Computed values

Calculations on a 2D form of CrMn$_{2}$O$_{6}$ with DFT-LDA yield a maximum atom-resolved spin moment of 2.650 Bohr magnetons.

Calculations on Ti$_{3}$VO$_{8}$ [P1, No. 1] with PW91 yield a maximum atom-resolved spin moment of 0.859 Bohr magnetons.